Simulation summary

rev-vdW-DF2 predicts that Ru4BiP (No. 99) has an electronic DOS in a window of about ±0.2 eV centered on the Fermi energy of 0.963 states/eV per atom.
r²SCAN gives FeCo2Ni (No. 187) an electronic DOS in a window of about ±0.2 eV centered on the Fermi energy of 0.777 states/eV per atom, an average band velocity magnitude at EF of 3.388 10⁵ m/s, a spin polarisation near the Fermi level of -66.85 % and a largest local magnetic moment (spin contribution) of 2.706 μB.
LDA predicts that Ge2C3 (R-3m) (at 1.5 GPa) has an electronic DOS in a window of about ±0.2 eV centered on the Fermi energy of 0.165 states/eV per atom.
PBE predicts that hcp Mg (No. 194) (+2% biaxial strain in the (0001) plane) has an electronic DOS in a window of about ±0.2 eV centered on the Fermi energy of 0.415 states/eV per atom, an average band velocity magnitude at EF of 10.30 10⁵ m/s, a strain energy per atom of 4.250 meV per atom and a mean in-plane stress σ∥ (positive = tensile) of 1.446 GPa.
PBEsol gives cubic TiH2 (-1.5% biaxial strain in the (110) plane) an electronic DOS in a window of about ±0.2 eV centered on the Fermi energy of 0.500 states/eV per atom, an average band velocity magnitude at EF of 1.979 10⁵ m/s and a mean in-plane stress σ∥ (positive = tensile) of -1.341 GPa.
PBEsol gives PbSiAs2 (P3m1) an electronic DOS in a window of about ±0.2 eV centered on the Fermi energy of 0.343 states/eV per atom and an average band velocity magnitude at EF of 6.414 10⁵ m/s.
LDA gives L12 Ni3Fe an electronic DOS in a window of about ±0.2 eV centered on the Fermi energy of 0.850 states/eV per atom, an average band velocity magnitude at EF of 2.850 10⁵ m/s, a spin polarisation near the Fermi level of -61.77 % and a largest local magnetic moment (spin contribution) of 2.801 μB. Experiment gives it an ordered moment of 2.97 μB (Cu3Au type, for Fe, ordered, neutron diffraction).
LDA gives AlSb (R-3m) (at 2 GPa) an electronic DOS in a window of about ±0.2 eV centered on the Fermi energy of 0.510 states/eV per atom and an average band velocity magnitude at EF of 13.71 10⁵ m/s.
PBE predicts that ordered W0.5Mo0.5Si2 (No. 12) (-3% biaxial strain in the (001) plane) has an electronic DOS in a window of about ±0.2 eV centered on the Fermi energy of 0.097 states/eV per atom.
PBEsol predicts that TaZr3C2Ge2 (No. 35) has an electronic DOS in a window of about ±0.2 eV centered on the Fermi energy of 0.539 states/eV per atom.
PBE gives Ta2NbC3 (No. 187) (on the lattice of Ta2NbN3) an electronic DOS in a window of about ±0.2 eV centered on the Fermi energy of 0.746 states/eV per atom.
PBE predicts that LaGaPb (No. 194) (on the lattice of LaCuPb) has an electronic DOS in a window of about ±0.2 eV centered on the Fermi energy of 0.346 states/eV per atom.